First-principles data

When the reaction W-O + HCl → W-Cl + H-O of one molecule with one W-O bond in vitreous WO3 (at one 1.93 Å bond picked as typical, with the attacked W bonded to 6 O, and the leaving O to 2 W at an angle of 109° to the bond, with the molecule beside it, before it reacts) is calculated with r2SCAN+rVV10 (remark: a learned potential made the glass; its cells are open ones, with large voids), the Bader effective charge of the W being attacked is 3.08 e, the Bader charge on the leaving O atom is -1.04 e, the q_Bader(Cl of the molecule) is -0.33 e and the Bader charge on the transferred H atom is 0.35 e.